Calculated properties

Within PBEsol, a neutral vacant Ge site (VGe) in stannite-type ZnCu2GeS4 (32-atom host supercell) is found to have a net spin moment of the cell of 0.028 μB and a largest spin moment on one atom of 0.002 μB.
A neutral H interstitial (H_i) in GaAlN2 (space group P3m1) (36-atom host supercell) was studied in LDA (remark: doubtful), where its net spin moment of the cell equals 0.926 μB.
Within PBE+D3(BJ), a neutral S-on-Mo antisite defect (SMo) in MoWS2Se2 (space group P3m1) (24-atom host supercell) (remark: doubtful: the moment doesn't fit the electron count, so bands are partly filled on this k-mesh) is found to have a net spin moment of the cell of 0.564 μB and a largest spin moment on one atom of 0.079 μB.
Ta at the Mo position (TaMo) in double perovskite MoZnSr2O6 (space group I4/m) (on 1 of 4 sublattice sites) was studied in PBEsol (remark: doubtful), where its net spin moment of the cell equals 0.917 μB.
Pb at the Na position (PbNa) in Zn2Na2S3 (space group P2_1/c) (on 1 of 8 sublattice sites) was studied in PBEsol, where its net spin moment of the cell equals 1.001 μB and its largest spin moment on one atom equals 0.262 μB.
Within PBE, a neutral Fe vacancy in rhombohedral BiFeO3 (space group R3c) (30-atom cell) is found to have a net spin moment of the cell of 0.000 μB and a largest spin moment on one atom of 3.739 μB.
Within LDA, a neutral Hf vacancy in HfZrO4 (space group P-4m2) (24-atom cell) is found to have a net spin moment of the cell of 4 μB and a largest spin moment on one atom of 0.596 μB.
Within LDA, a neutral native S interstitial (S_i) in Li3NaS2 (space group Fd-3m) (24-atom host supercell) (remark: doubtful: the moment doesn't fit the electron count, so bands are partly filled on this k-mesh) is found to have a net spin moment of the cell of 1.437 μB and a largest spin moment on one atom of 0.261 μB.
Within PBE0, a neutral Cs vacancy (site 2 of 2) in Cs2ZrBr3I3 (space group R3m) (36-atom cell) (remark: doubtful) is found to have a net spin moment of the cell of 1 μB.
Within PBEsol+D3(BJ), Te substituting for I (next to 2 Cd) in CdHgI4 (space group P-4m2) (12.5% Te) (remark: doubtful) is found to have a net spin moment of the cell of 0.978 μB and a largest spin moment on one atom of 0.375 μB.
Br at the S position (BrS) (site 5 of 6) in ZrHf3S6Se2 (space group Cm) (on 1 of 12 sublattice sites) was studied in PBE (remark: doubtful), where its net spin moment of the cell equals 0.000 μB and its largest spin moment on one atom equals 0.000 μB.
Zn at the Al position (ZnAl) (site 2 of 2) in Al2InScO6 (space group R3) (on 1 of 8 sublattice sites) was studied in PBEsol, where its net spin moment of the cell equals 0.999 μB and its largest spin moment on one atom equals 0.103 μB.
Within PBEsol, beryllium-site silver (site 1 of 3) in Be3 Te4 Zn1 (space group R3m) (substitution level 1/12) (remark: doubtful) is found to have a net spin moment of the cell of 0.376 μB and a largest spin moment on one atom of 0.041 μB.
A neutral F interstitial (F_i) in orthorhombic perovskite TiBaO3 (30-atom host supercell) was studied in PBE+U, where its net spin moment of the cell equals 1 μB and its largest spin moment on one atom equals 0.452 μB.
A neutral Ti vacancy in Li2TiO3 (space group Immm) (30-atom cell) was studied in PBEsol, where its net spin moment of the cell equals 4 μB and its largest spin moment on one atom equals 0.439 μB.
I at the Te position (ITe) (6-fold site) in a sheet of Bi2SnTe4 (doped with 6.25% iodine) was studied in PBE (remark: doubtful), where its net spin moment of the cell equals 0.000 μB and its largest spin moment on one atom equals 0.000 μB.
A neutral Mg vacancy in MgMnO3 (space group R-3) (40-atom cell) was studied in PBEsol (remark: doubtful: the moment doesn't fit the electron count, so bands are partly filled on this k-mesh), where its net spin moment of the cell equals 1.817 μB and its largest spin moment on one atom equals 2.627 μB.
Within PBEsol, B substituting for C in BaCO3 (space group C2/m) (16.7% B) (remark: doubtful) is found to have a net spin moment of the cell of 1 μB and a largest spin moment on one atom of 0.167 μB.
Sn at the Bi position (SnBi) in a sheet of BiSbSeTe2 (on 1 of 4 sublattice sites) was studied in PBE+rVV10L (remark: doubtful), where its net spin moment of the cell equals 0.000 μB and its largest spin moment on one atom equals 0.000 μB.
Sb at the Si position (SbSi) (4-fold site) in GeSi5N8 (space group R-3m) (on 1 of 20 sublattice sites) was studied in PBE, where its net spin moment of the cell equals 0.926 μB and its largest spin moment on one atom equals 0.190 μB.
O at the N position (ON) (site 7 of 7) in In3Sc3YN7 (space group R3m) (doped with 4.76% oxygen) was studied in rSCAN (remark: doubtful: the moment doesn't fit the electron count, so bands are partly filled on this k-mesh), where its net spin moment of the cell equals 0.624 μB and its largest spin moment on one atom equals 0.062 μB.
A neutral N vacancy (site 1 of 2) in beta-Si3N4 (space group P63/m) (28-atom cell) was studied in PBEsol, where its net spin moment of the cell equals 0.999 μB and its largest spin moment on one atom equals 0.101 μB.
Ni at the Li position (NiLi) in antifluorite Li2S (space group Fm-3m) (on 1 of 32 sublattice sites) was studied in PBE, where its net spin moment of the cell equals 0.999 μB and its largest spin moment on one atom equals 0.838 μB.
Within r2SCAN, Se substituting for Cl (next to 2 Li and 4 Na) in Na4Li2MnCl8 (space group I4/mmm) (1 in 16) (remark: doubtful: the moment doesn't fit the electron count, so bands are partly filled on this k-mesh) is found to have a net spin moment of the cell of 10.75 μB and a largest spin moment on one atom of 4.414 μB.
Within PBE, a neutral vacant Zn site (VZn) (site 5 of 6) in Zn6SSe3Te2 (space group P3m1) (36-atom host supercell) (remark: doubtful: the moment doesn't fit the electron count, so bands are partly filled on this k-mesh) is found to have a net spin moment of the cell of 0.691 μB and a largest spin moment on one atom of 0.104 μB.
Within PBEsol, a neutral H interstitial (H_i) in Cu2O (space group Pn-3m) (24-atom host supercell) (remark: doubtful) is found to have a net spin moment of the cell of 0.372 μB and a largest spin moment on one atom of 0.049 μB.
Within LDA, Ge at the P position (GeP) (site 2 of 2) in ZnCsBP2O8 (space group P-1) (on 1 of 4 sublattice sites) is found to have a net spin moment of the cell of 1 μB and a largest spin moment on one atom of 0.198 μB.
Within revPBE, a neutral Cr-on-Au antisite defect (CrAu) in CrAuO2 (space group R-3m) (28-atom host supercell) is found to have a net spin moment of the cell of 26 μB and a largest spin moment on one atom of 3.536 μB.
Bi at the Se position (Bi_Se) in VWS2Se2 (space group P-6m2) (on 1 of 8 sublattice sites) was studied in PBE (remark: doubtful), where its net spin moment of the cell equals 1.064 μB.
Nb substituting for W (next to 6 O) in WOSe (space group P-6m2) (25% Nb) was studied in LDA (remark: doubtful), where its net spin moment of the cell equals 0.054 μB and its largest spin moment on one atom equals 0.020 μB.
Within MS2, a neutral vacant K site (VK) in α-KHF2 (32-atom host supercell) is found to have a net spin moment of the cell of 1 μB and a largest spin moment on one atom of 0.066 μB.
Within r²SCAN+D3(BJ)-ATM, Cd at the In position (CdIn) in InScSi2O7 (space group C2) (on 1 of 4 sublattice sites) is found to have a net spin moment of the cell of 1 μB and a largest spin moment on one atom of 0.141 μB.